First-principles data

Formula, Symmetry, System, Method, Remark, Formation energy [eV/atom]
Al₂GaLi₃O₆, "Cm, monoclinic", -, DFT (LDA), -, -2.49
RbTl4AgO2S, P4/mmm, -, MS0, -, -0.37
Rh₃S₈, "R3̄, rhombohedral", -, DFT (LDA), doubtful: it includes the strain energy of another functional's geometry, -0.79
BiGa₂Sn₂, "I4/mmm, tetragonal", -, PBEsol+D3(BJ), doubtful: it includes the strain energy of another functional's geometry, 0.03
Hf₂PtSi₂, "P4/mbm, tetragonal", -, DFT-HSE06, doubtful: it includes the strain energy of another functional's geometry, -1.06
PoSe₃, "Im3̄m, cubic", -, DFT-HSE06, doubtful: it includes the strain energy of another functional's geometry, 0.28
BaCu₂P₂, "P4/nmm, tetragonal", -, DFT-PBEsol, -, -0.57
Ti2MnIn, P4/mmm, -, DFT-HSE06, doubtful: it includes the strain energy of another functional's geometry, 0.08
I₃Sc, "R3̄, rhombohedral", "nanosheet, 1 layer", vdW-DF2, doubtful: it includes the strain energy of another functional's geometry, -1.51
ordered TiNi₆Al₀.₅Ga₀.₅, "I4/mmm, tetragonal", -, DFT-r2SCAN, -, -0.42
CdS₃Zn₂, "R3m, rhombohedral", -, r²SCAN+D4, -, -0.95
Ir₂NiSi₃Ti₃, "P6̄2m, hexagonal", -, DFT-r2SCAN, -, -0.80
HfPd₅Sc₄, "P4/mmm, tetragonal", -, DFT-r2SCAN, -, -0.87
ordered Sr₀.₅Ca₀.₅PtAl₃, "Amm2, orthorhombic", -, DFT-r2SCAN, -, -0.74
ordered In₀.₆Ga₀.₄As₀.₆Sb₀.₄, "Imm2, orthorhombic", -, SOGGA, doubtful: it includes the strain energy of another functional's geometry, -0.09
AgBi₂Ni, "P3̄m1, trigonal", -, DFT-HSE06, doubtful: it includes the strain energy of another functional's geometry, -0.02
CuGa₄Ir₂Sr, "R3̄m, rhombohedral", -, DFT-HSE06, doubtful: it includes the strain energy of another functional's geometry, -0.45
HfNiGe2, P4/nmm, -, MACE-MPA-0 (machine-learned potential), -, -0.53
Ti5VPd3, Fmm2, -, DFT-PBEsol, -, -0.39
As₃Sc₂Ti, "I4/mmm, tetragonal", -, DFT-PBEsol, -, -1.22
half-Heusler BiHoPd, -, -, DFT-PBEsol, -, -0.90
HfZrSbAs, P-3m1, -, PET-MAD-S 1.6 (machine-learned potential), -, -1.03
BeSe₂, "Pa3̄, cubic", -, DFT-r2SCAN, -, -0.34
Al₂CuRu₂, "P4/m, tetragonal", -, DFT-r2SCAN, -, -0.47